We ran GGA-PBEsol on the (100) surface of SrMg2PtIn [I4mm] (8.7 Å film) and found that its surface energy is 0.85 J/m².